First-principles data

formula & case & theory & remark & result \\
\hline
polar orthorhombic (Pca2_1) HfO$_{2}$, La on 12.5% of cation sites, Ti on 6.25% of cation sites, compensating O vacancies on 3.12% of O sites & no applied stress, one SQS realization with cell contents Hf$_{26}$La$_{4}$Ti$_{2}$O$_{62}$ & DFT (PBEsol) & not checked against measurements; the polar phase is strongly distorted & a-axis lattice constant 5.267 Å; unit-cell edge b 5.113 Å; c-axis length 5.103 Å \\
gaseous BH(OH2) & name: aquahydridoboron & ωB97M-V//ωB97X-D3(BJ) & not checked against measurements; a structure keeps a stray imaginary mode; the neutral has a lower form & ionisation energy (vertical) 7.20 eV; adiabatic ionisation energy 6.69 eV \\